Simulation summary

adsorbed TiF₄ on the Al-terminated γ-phase TiAl(110) slab with a preadsorbed F coverage of 17.5 nm⁻² (1.37 nm² of surface per periodic cell) was studied in optB88-vdW//rev-vdW-DF2 (remark: the same calculation in rev-vdW-DF2 missed its lab check on clean surfaces; the surface itself rearranges; the layer rearranges into a lower form than its reference; an adsorbed state may be short-lived; the layer has a lower arrangement that the search missed; the search may have missed a lower arrangement of the layer; may include a further rebuilding of the surface), where its energy of adsorption (negative = exothermic) equals -0.45 eV.
Within DFT-r2SCAN, the point defect Cu_Si in ZrSi₂ (Cmcm) (lowest-energy inequivalent site) is found to have a Bader charge on Cu of -0.83 e, a Cu magnetic moment of 0 μ_B, an Ω_rel of -0.2 Å^3, a d_min(Cu-Si) of 2.27 Å and a d_min(Cu-Zr) of 2.76 Å.
interstitial C near the interface of SiO2 on 4H-SiC(1-100) (1.0 Å into the amorphous SiO2 from interface 1, bonded to 1 C + 1 O at charge +2, bonded to 1 O at charge -2) was studied in DFT-HSE06 (remark: one site in one model; its rebonding leaves an atom further out short of a bond), where its spin-only total magnetic moment of the supercell, charge state -1 equals 1 μ_B, its minimum bond length at the C atom (C–O bond), charge state -1 equals 1.182 Å, its Q(C) from IAO analysis, charge state -1 equals 0.27 e and its largest local magnetic moment by Hirshfeld analysis, on C, charge state -1 equals 0.47 μ_B.
an Zr atom dissolved interstitially in amorphous Ir₄₅Ta₅₅ (initial guess: largest voids, structure relaxed, mean across sites) was studied in PBEsol on r2SCAN geometries (remark: the same calculation in r2SCAN missed its lab check; a learned potential made the glass; single hops understate the barrier to diffusion), where its smallest single-jump activation barrier equals 1.46 eV.
Within binary-encounter-Bethe (BEB) theory on G0W0 levels//ωB97X-D3(BJ), gaseous BCl3 (name: boron trichloride) (remark: this method missed its lab check) is found to have a peak total electron-impact ionisation cross-section of 11.4 Å².
one additional F atom incorporated in an amorphous Ta₅₀Si₂₀N₃₀ matrix (average over simulation cells, zero-point energy not included) was studied in RPBE on rescaled r2SCAN geometries (remark: not checked against measurements; for H in metallic glasses such barriers are mostly above the measured ones; a learned potential made the glass), where its activation energy for permeation per atom relative to F₂ gas equals -0.43 eV.
the second transition state in the aqueous oxidation of the Si-Si bond of Si(OH)3-Si(GeH3)3 (a cluster model of SiGe) by peracetic acid (3 further explicit waters, etchant at 1 mol/L, multistep oxidation; at this point: H transfer) was studied in ωB97M-V/SMD//B3LYP-D4, where its WBI of the Si–Si bond to the leaving group equals 0.80, its partial charge on the central Si from IAO population analysis equals 1.56 e and its net atomic charge of the leaving Si from IAO population analysis equals -0.13 e.
Within r2SCAN+rVV10, a Ga atom (bonded to 3 C, and to Ge of the surface) of intact adsorbed GaMe3 on pristine p(2×2)-reconstructed Ge(100) with buckled dimers (surface concentration Γ = 0.78 nm⁻²) (remark: at best metastable, as a reacted form is lower) is found to have a minimum Ga–C bond length of 1.97 Å, a longest Ga–C bond of 1.99 Å, a length of the Ga-Ge bond to the substrate of 2.67 Å and a height along the surface normal, measured from the adsorbate-free slab's topmost heavy atom of 2.1 Å.
Within RPBE on r2SCAN geometries, vacancy-mediated molybdenum diffusion in RuSi (Pm3̄m) (substituting for Ru, as a complex with a vacant Ru site) (remark: not checked against measurements; an upper bound; activation energies built on it missed their lab check) is found to have a migration barrier in all three dimensions of 3.17 eV and a highest saddle-point energy for solute jumps, relative to the most stable solute–vacancy pair of 3.10 eV.
Within DFT-PBEsol, the band of the Si-N stretch of NH bonded to two Si (mixed with the Si-F stretch of F bonded to Si; one mode per cell) on amorphous Si3N4 with 4.3 F and 4.3 NH per nm² (1.2 nm² cell) (remark: such values missed their lab check in r2SCAN+rVV10; one small patch, and a learned potential made the glass) is found to have a harmonic vibrational wavenumber ν̃ of 905 cm⁻¹.
Within DFT-PBEsol, the band of the bend of OH bonded to two Al (mixed with the antisymmetric Mo-F stretch of F bonded to Mo; the 7th highest in wavenumber of 7 such; one mode per cell) at the reacting site before the step O-H* + (O)2MoF4* → (O)3MoF3* + HF (earlier: MoF6 binds at O-H and loses F as HF, then the grafted group loses F as HF to another O-H) on hydroxylated α-Al₂O₃(0001) surface with 15.3 bridging OH groups per nm² (cell covering 1.4 square nanometres) (remark: such values missed their lab check in r2SCAN+rVV10; less sure, as it couples to atoms that were held) is found to have a harmonic vibrational wavenumber ν̃ of 592 cm⁻¹.
the reaction Rh(Me-amd)(CO)2* + H* → Rh(CO)2* + HMe-amd* on Rh(111) precovered with 10.2 H per nm² (1.57 nm² cell, HMe-amd: N,N'-dimethylacetamidine, Me-amd: N,N'-dimethylacetamidinate) was studied in harmonic transition-state theory on r2SCAN+rVV10//rev-vdW-DF2 (remark: the same calculation in rev-vdW-DF2 missed its lab check on clean surfaces' barriers; a ligand is bound by another atom than usual; the barrier may be far too high, as the path may not begin at the reactant's lowest pose; DFT didn't follow the whole path; the slab's lower magnetic state isn't used; may be too fast, as any rise to the separated fragments isn't counted), where its common logarithm of the rate constant of the forward reaction in s⁻¹ per site, at 200 °C and unit coverages equals 0.3, its common logarithm of the rate constant of the forward reaction in s⁻¹ per site, at 300 °C and unit coverages equals 2.7 and its common logarithm of the rate constant of the forward reaction in s⁻¹ per site, at 400 °C and unit coverages equals 4.3.
Within collision-limit rate theory on ωB97M-V//ωB97X-D3(BJ), the gas-phase reaction MoH₂Cl₂ + H₂ → MoH₃Cl + HCl (remark: this method missed its lab check on rates; no saddle was found, and the real rate may be far lower) is found to have a log10 of an upper limit on the rate constant (cm³ molecule⁻¹ s⁻¹) at 100 °C in the high-pressure limit of -27.7, a log10 of an upper limit on the rate constant (cm³ molecule⁻¹ s⁻¹) at 200 °C in the high-pressure limit of -23.6, a log10 of an upper limit on the rate constant (cm³ molecule⁻¹ s⁻¹) at 300 °C in the high-pressure limit of -20.9 and a log10 of an upper limit on the rate constant (cm³ molecule⁻¹ s⁻¹) at 400 °C in the high-pressure limit of -19.1.
SiH3 adsorbed on Si-terminated PtSi(011) (axes b < a < c) precovered with 3.8 CH2CHCH2 per nm² (1.58 nm² of surface per periodic cell) was studied in rev-vdW-DF2, where its d_min(Si_ads-Si_surf) equals 2.36 Å and its silicon–hydrogen bond length in the adsorbate equals 1.50 Å.
Within RPBE, the Rh/TiN/Rh sandwich with fcc (111) metal and a 3-plane, N-terminated B1 TiN(111) interlayer (stacking sequence from the bottom, 9:7:9 surface-cell match, coherency strain at most 1.2%, relative azimuthal rotation of close-packed rows between neighbours 19° then 19°, untwinned leads of identical orientation) (remark: the same calculation in r2SCAN missed its lab check; an idealized interface) is found to have a W_ad of the Rh(bottom)/TiN interface of 1.75 J m-2.
Within DFT-r2SCAN, an extra Zn atom in amorphous Nb2O5 (charge +2, mean over cells) (remark: a learned potential made the glass) is found to have a Bader charge of Zn at the transition state of migration of 1.35 e, a total magnetic moment at the transition state of migration of 0.0 μ_B, a distance from Zn to its nearest atom at the transition state of migration of 1.88 Å and a glass strain energy at the top of the migration barrier of 1.91 eV.